Simulation summary

α-ZnP2O6 (C2/c) by DFT-r2SCAN → nearest-neighbour P–O distance 1.48 Å, nearest-neighbour Zn–O distance 2.01 Å
La4Au2N (I4/mmm) by DFT-r2SCAN → nearest-neighbour La–N distance 2.54 Å, nearest-neighbour La–Au distance 2.92 Å
Fe2AlO2(BO3) (Pbam) by r2SCAN+U → nearest-neighbour B–O distance 1.37 Å, nearest-neighbour Al–O distance 1.93 Å, nearest-neighbour Fe–O distance 1.98 Å
Cs4Mg3Cl10 (I4/mmm) by r2SCAN+rVV10 → nearest-neighbour Mg–Cl distance 2.48 Å, nearest-neighbour Cs–Cl distance 3.47 Å
C8H12ClN3O3S (P2_1) by r2SCAN+rVV10 → nearest-neighbour H–Cl distance 2.07 Å
CaTaB4 (P6/mmm) by DFT-r2SCAN → smallest boron–boron separation d_min 1.79 Å, nearest-neighbour Ta–B distance 2.44 Å, nearest-neighbour Ca–B distance 2.74 Å
La3Pd3Zn (Cmcm) by DFT-r2SCAN → nearest-neighbour Pd–Zn distance 2.66 Å, smallest palladium–palladium separation d_min 2.89 Å, nearest-neighbour La–Pd distance 3.01 Å
Ba3(PO4)2 (P2_1/c) by DFT-r2SCAN → nearest-neighbour P–O distance 1.54 Å, nearest-neighbour Ba–O distance 2.57 Å
Ca3Zn3Ga (C2/m) by DFT-r2SCAN → smallest zinc–zinc separation d_min 2.54 Å, nearest-neighbour Zn–Ga distance 2.56 Å, nearest-neighbour Ca–Zn distance 3.07 Å
LaMnAl4 (Pmma) by DFT-r2SCAN → nearest-neighbour Mn–Al distance 2.40 Å, nearest-neighbour La–Mn distance 2.96 Å
NiPdO (P4/mmm) by DFT-r2SCAN → nearest-neighbour Ni–O distance 2.01 Å, nearest-neighbour Pd–O distance 2.15 Å
Y2ScAgN (P4/mmm) by DFT-r2SCAN → nearest-neighbour Sc–N distance 2.14 Å, nearest-neighbour Y–N distance 2.44 Å, nearest-neighbour Y–Ag distance 3.25 Å
Ba4FeNbO8 (P2_1/c) by r2SCAN+U → nearest-neighbour Fe–O distance 1.86 Å, nearest-neighbour Nb–O distance 1.90 Å, nearest-neighbour Ba–O distance 2.52 Å
BaMg9In3 (C2/m) by DFT-r2SCAN → smallest magnesium–magnesium separation d_min 2.97 Å, nearest-neighbour Mg–In distance 3.00 Å, nearest-neighbour Ba–Mg distance 3.69 Å
KNa4CuO2Te (P4/mmm) by DFT-r2SCAN → nearest-neighbour Cu–O distance 1.78 Å, nearest-neighbour Na–O distance 2.40 Å, nearest-neighbour K–O distance 2.62 Å, nearest-neighbour Na–Te distance 3.33 Å
La3ScSn12 (P4/mmm) by DFT-r2SCAN → nearest-neighbour Sc–Sn distance 3.22 Å, smallest tin–tin separation d_min 3.22 Å, nearest-neighbour La–Sn distance 3.38 Å
C19H14FN3O3 (P-1) by r2SCAN+rVV10 → nearest-neighbour H–N distance 1.02 Å, nearest-neighbour C–H distance 1.08 Å, nearest-neighbour C–N distance 1.16 Å, nearest-neighbour O–N distance 1.24 Å, smallest carbon–carbon separation d_min 1.35 Å, nearest-neighbour C–O distance 1.35 Å
BaSr2Re2O9 (R-3m) by DFT-r2SCAN → nearest-neighbour Re–O distance 1.83 Å, nearest-neighbour Sr–O distance 2.62 Å, nearest-neighbour Ba–O distance 2.74 Å
C12H16K2MgN12O16 (C2/m) by r2SCAN+rVV10 → nearest-neighbour O–H distance 0.98 Å, nearest-neighbour N–H distance 1.03 Å, nearest-neighbour C–O distance 1.22 Å, nearest-neighbour C–N distance 1.35 Å, nearest-neighbour Mg–O distance 2.10 Å, nearest-neighbour K–O distance 2.78 Å
LiNb3Cl8 (Cmce) by DFT-r2SCAN → nearest-neighbour Li–Cl distance 2.33 Å, nearest-neighbour Nb–Cl distance 2.45 Å
slawsonite (SrAl2Si2O8) by DFT-r2SCAN → nearest-neighbour Si–O distance 1.61 Å, nearest-neighbour Al–O distance 1.73 Å, nearest-neighbour Sr–O distance 2.59 Å
SrUI6 (C2/c) by r2SCAN+rVV10 → nearest-neighbour U–I distance 3.00 Å, nearest-neighbour Sr–I distance 3.24 Å
MgFeRh4Zn2 (P4/mmm) by DFT-r2SCAN → nearest-neighbour Fe–Rh distance 2.57 Å, nearest-neighbour Rh–Zn distance 2.57 Å, nearest-neighbour Mg–Rh distance 2.63 Å
C8H16N2O6S (C2/c) by r2SCAN+rVV10 → nearest-neighbour H–O distance 0.98 Å, nearest-neighbour H–N distance 1.04 Å, nearest-neighbour C–H distance 1.08 Å, nearest-neighbour C–O distance 1.26 Å, smallest carbon–carbon separation d_min 1.38 Å, nearest-neighbour C–S distance 1.72 Å
Nb3Rh4In (Pmma) by DFT-r2SCAN → nearest-neighbour Nb–Rh distance 2.72 Å, nearest-neighbour Rh–In distance 2.78 Å
Rb2CuBr3Cl (Immm) by r2SCAN+U+rVV10 → nearest-neighbour Cu–Cl distance 2.50 Å, nearest-neighbour Cu–Br distance 2.53 Å, nearest-neighbour Rb–Br distance 3.37 Å
C5H10CuO6 (P2_1) by r2SCAN+rVV10 → nearest-neighbour H–O distance 0.96 Å, nearest-neighbour H–C distance 1.09 Å, nearest-neighbour C–O distance 1.25 Å, smallest carbon–carbon separation d_min 1.52 Å, nearest-neighbour Cu–O distance 1.93 Å
Ba2Pt4InSb3 (P-4m2) by DFT-r2SCAN → nearest-neighbour Pt–Sb distance 2.71 Å, nearest-neighbour Pt–In distance 2.73 Å, nearest-neighbour Ba–Pt distance 3.54 Å
Ba3Ir2Si4 (C2/m) by DFT-r2SCAN → nearest-neighbour Ir–Si distance 2.39 Å, nearest-neighbour Ba–Si distance 3.34 Å
BaCu2SiSeS3 (P1) by DFT-r2SCAN → nearest-neighbour Si–S distance 2.13 Å, nearest-neighbour Cu–S distance 2.22 Å, nearest-neighbour Si–Se distance 2.28 Å, nearest-neighbour Ba–S distance 3.22 Å
AcB2O4Br (P-1) by DFT-r2SCAN → nearest-neighbour B–O distance 1.32 Å, nearest-neighbour Ac–O distance 2.49 Å, nearest-neighbour B–Br distance 3.06 Å
Sr2MnNpSe5 (Cmc21) by r2SCAN+rVV10 → nearest-neighbour Mn–Se distance 2.43 Å, nearest-neighbour Np–Se distance 2.77 Å, nearest-neighbour Sr–Se distance 3.08 Å